{"formula": "tetragonal AgTlF6", "sg": "No. 128", "xc": "r2SCAN", "net magnetic moment [μB/atom]": 0.00}
{"formula": "cubic Mn3Mo3C", "sg": "No. 227", "xc": "r2SCAN", "net magnetic moment [μB/atom]": 0.41}
{"formula": "monoclinic Co2Cs3O5", "sg": "No. 8", "xc": "r²SCAN+U", "remark": "the magnetic order is undecided", "net magnetic moment [μB/atom]": 0.10}
{"formula": "Cs5GdS4", "sg": "P42/nmc", "xc": "PBE", "net magnetic moment [μB/atom]": 0.70}
{"formula": "NiMnO2", "sg": "R-3m", "xc": "r²SCAN+rVV10", "net magnetic moment [μB/atom]": 0.00}
{"formula": "tetragonal SiH2Se", "sg": "No. 82", "xc": "r²SCAN+D4", "net magnetic moment [μB/atom]": 0.00}
{"formula": "Li2MgGeS4", "sg": "Pc", "xc": "r2SCAN", "net magnetic moment [μB/atom]": 0.00}
{"formula": "EuAl2H8", "sg": "I4/m", "xc": "r2SCAN", "net magnetic moment [μB/atom]": 0.64}
{"formula": "half-Heusler NiYAs", "xc": "r2SCAN", "net magnetic moment [μB/atom]": 0.00}
{"formula": "cubic U3SrK4O12", "sg": "No. 229", "xc": "r2SCAN", "net magnetic moment [μB/atom]": 0.00}
{"formula": "trigonal Hf2LuCsO6", "sg": "No. 164", "xc": "HSEsol", "net magnetic moment [μB/atom]": 0.00}
{"formula": "trigonal U2CoO6", "sg": "No. 150", "xc": "r²SCAN+U", "net magnetic moment [μB/atom]": 0.11}